Simulation summary

formula  symmetry  method  average volume per atom [Å3/atom]
Sn<sub>2</sub>Hf  I4/mcm  r2SCAN+D3(BJ)-ATM  25.5